Calculated properties

We ran GGA-PBE on CoFeF$_{6}$ (P2$_{1}$/c) and found that its magnetic moment per atom is 0.00 μB/atom.
We ran r²SCAN on NaPtAs (P213) and found that its magnetic moment per atom is 0.00 μB/atom.
We ran r²SCAN+rVV10 on Tb3TiBi5 (Pbcm) (remark: 4f moments left out; the magnetic order is undecided) and found that its magnetic moment per atom is 0.12 μB/atom.
We ran HSE06 on Lu$_{3}$InO$_{6}$ (C2/m) and found that its magnetic moment per atom is 0.00 μB/atom.